Calculated properties

Rb2LiLuF6 (space group Fm-3m) by r2SCAN shifted to the HSE06 gap => onset of direct absorption at 10 per μm 10.71 eV, direct absorption at 589 nm 0.00 per μm, efficiency of an ideal solar cell 0.5 μm thick by direct absorption 0.0 %
C32H32N2O2 (space group P-1, triclinic) by r2SCAN+rVV10 shifted to the HSE06 gap => onset of direct absorption at 10 per μm 2.03 eV, efficiency of an ideal solar cell 0.5 μm thick by direct absorption 21.5 %
Cs2TlLuF6 (space group Fm-3m, cubic) by r2SCAN shifted to the HSE06 gap + spin-orbit coupling => onset of direct absorption at 10 per μm 5.79 eV, direct absorption at 589 nm 0.00 per μm, efficiency of an ideal solar cell 0.5 μm thick by direct absorption 0.0 %
Mg6PdO8 (space group Fm-3m, cubic) by r2SCAN shifted to the HSE06 gap => onset of direct absorption at 10 per μm 4.68 eV, direct absorption at 589 nm 0.00 per μm, efficiency of an ideal solar cell 0.5 μm thick by direct absorption 0.0 %